crystal; symmetry; case; method; result
orthorhombic Ni2Au2Sn3; Amm2; -; DFT (PBEsol); "mass density 11.04 g cm⁻³; nearest-neighbor distance averaged over all atoms 2.673 Å; lattice parameter along the a axis 3.923 Å; b-axis length 3.973 Å; cell length c 16.74 Å; mean first-shell distance at the Au site 2.839 Å"
orthorhombic MgTi3Ir2NiIn2; Amm2; -; DFT (r2SCAN); "mass density 9.531 g cm⁻³; nearest-neighbor distance averaged over all atoms 2.594 Å; lattice parameter along the a axis 3.060 Å; b-axis length 12.98 Å; cell length c 7.376 Å; mean Ti-site bond distance (CN = 13) 2.925 Å"
tetragonal FeIr2Al4; P4_2/mmc; -; DFT (r2SCAN); "mass density 9.145 g cm⁻³; nearest-neighbor distance averaged over all atoms 2.489 Å; lattice parameter along the a axis 5.849 Å; cell length c 5.819 Å"
tetragonal Sc5Pt4Mg; P4/mmm; -; DFT (r2SCAN); "mass density 9.184 g cm⁻³; nearest-neighbor distance averaged over all atoms 2.863 Å; lattice parameter along the a axis 3.398 Å; cell length c 16.12 Å; mean Mg-site bond distance (CN = 14) 3.204 Å"
Ni2SbPO8; Imm2; -; DFT (r2SCAN); "mass density 5.861 g cm⁻³; nearest-neighbor distance averaged over all atoms 1.784 Å; lattice parameter along the a axis 6.233 Å; b-axis length 6.302 Å; cell length c 5.744 Å; mean P-site bond distance (CN = 6) 1.736 Å"
Mn3Co5Ni2; P3m1; -; DFT (PBEsol); "mass density 9.411 g cm⁻³; nearest-neighbor distance averaged over all atoms 2.404 Å; lattice parameter along the a axis 2.443 Å; cell length c 19.68 Å; mean Ni-site bond distance (CN = 12) 2.447 Å"
tetragonal V4CrS4; I4/m; -; DFT (r2SCAN); "mass density 5.120 g cm⁻³; nearest-neighbor distance averaged over all atoms 2.328 Å; lattice parameter along the a axis 8.834 Å; cell length c 3.192 Å; mean S-site bond distance (CN = 6) 2.383 Å"
tetragonal NbW2Al; P4/mmm; P4/mmm ordered phase, 67% dissimilar pairs; DFT (r2SCAN); "mass density 12.59 g cm⁻³; nearest-neighbor distance averaged over all atoms 2.765 Å"